We ran LAK on r2SCAN geometries on yttrium-doped InSb (F-43m) with a dopant concentration of 4.5×10²⁰ atoms/cm³ (3.12% of the indium replaced) (periodic array of neutral dopants, at the undoped r2SCAN+rVV10 lattice, no spin-orbit coupling) (remark: not checked against measurements) and found that its mean energy of the Y d level in the conduction band (above the valence band edge) is 1.68 eV, its bottom of the Y d level in the conduction band (above the valence band edge) is 1.51 eV, its top of the Y d level in the conduction band (above the valence band edge) is 1.85 eV, its filling of the Y d level in the conduction band is 0.0 % and its share on Y of the Y d level in the conduction band is 35 %.